Computed values

- BaCo₂Bi₂O₈ in R3̄: PBE+U maximum local spin moment 2.660 μ_B